First-principles data

At the r2SCAN+rVV10 with HSE06 band edges level, Fm-3m CdF2(110) on Ia-3 Lu2O3(110) shows a valence offset (film less substrate) of -2.49 eV and a conduction offset (film less substrate) of -2.98 eV. At the r2SCAN with HSE06 band edges level, an YSi contact on GaP(001) (remark: this method failed a lab check: a barrier's change between two contacts on one III–V crystal; this method failed a lab check: a barrier's change between two nitrides or other such compounds on Si or Ge) shows an electron barrier of 1.05 eV and a hole barrier of 1.19 eV. At the DFT (r2SCAN) level, a-SiO₂/a-HfO₂ (oxide layer: 75% Al + 25% Te) (remark: a learned potential made the glass) shows a threshold shift of -0.056 V, an added thickness of 2.39 Å and an energy per cation from its crystalline oxide of 0.230 eV. At the r2SCAN+rVV10 with HSE06 band edges level, the tetragonal SnO₂(101)/rhombohedral La₄Ti₃O₁₂(0001) heterojunction shows a valence offset (film less substrate) of -0.147 eV and a conduction offset (film less substrate) of -1.79 eV. According to r2SCAN with HSE06 band edges, a HfPt gate on a-HfSiO₄ (remark: a learned potential made the glass; doubtful) has a hole barrier of 4.67 eV. At the r2SCAN+rVV10 with HSE06 band edges level, the hexagonal WSe₂(0001)/rhombohedral B(101̄1) heterojunction shows a valence offset (film less substrate) of -0.138 eV and a conduction offset (film less substrate) of -0.776 eV. According to r2SCAN+rVV10 with HSE06 band edges, β′-TaRu(111) on hexagonal AlN(101̄0), fit 2 (remark: this method failed a lab check: a barrier's change between two metals on one substrate) has an electron barrier of 2.39 eV and a hole barrier of 3.26 eV. According to r2SCAN+rVV10 with HSE06 band edges, fcc Cu(111) on antifluorite Na₂Te(111) (remark: this method failed a lab check: a barrier's change between two metals on one substrate) has an electron barrier of 0.449 eV and a hole barrier of 2.27 eV. According to DFT (PBEsol), tetragonal YOs₄Ge₂ in #136 has a density of 14.72 g/cm³, an energy above competing phases of 90 meV/atom and a states at Fermi level of 0.61 per eV per atom. At the r2SCAN with HSE06 band edges level, an YGe contact on Ge(001) shows an electron barrier of 0.512 eV and a hole barrier of 0.140 eV. According to r2SCAN+rVV10, TiO₂(101) [I4₁/amd] with a tetragonal BaMoO₄(101) overlayer has a work of separation of 0.918 J/m², a shortest distance across of 2.22 Å and an interface dipole of -2.58 eV. According to r2SCAN+rVV10 with HSE06 band edges, Fm-3m LiF(100) on I4/mmm PbF4(001) has a valence offset (film less substrate) of 2.51 eV and a conduction offset (film less substrate) of 10.6 eV.